Ga<sub>2</sub>AlAg<sub>3</sub>O<sub>6</sub> [C2/m, monoclinic], +1% uniaxial strain along [001] / DFT (r2SCAN) / theoretical lowest direct bandgap: 1.524 eV